Calculated properties

According to DFT-PBEsol, a (10-10) slab of hexagonal TiPdIn [P-62m] (film 4.4 angstroms in thickness) has an average nearest-neighbor distance of 2.664 Å, a slab thickness d between the centres of the outermost atoms of 3.267 Å and a shortest interatomic contact of 2.617 Å.

At the DFT-r2SCAN level, a (110) slab of tetragonal Ti5Zn4Al [P4/mmm] (film 7.9 angstroms in thickness) shows an average nearest-neighbor distance of 2.726 Å, a slab thickness d between the centres of the outermost atoms of 6.006 Å and a shortest interatomic contact of 2.686 Å.

At the DFT-r2SCAN level, the (110) surface of CeSi2 [I41/amd] (10.0 Å film) shows an average nearest-neighbor distance of 2.587 Å, a slab thickness d between the centres of the outermost atoms of 8.704 Å and a shortest interatomic contact of 2.314 Å.

According to DFT-HSE06, the (001) surface of CdAs2 [P41212] (5.1 Å film) has an average nearest-neighbor distance of 2.480 Å, a slab thickness d between the centres of the outermost atoms of 3.052 Å and a shortest interatomic contact of 2.409 Å.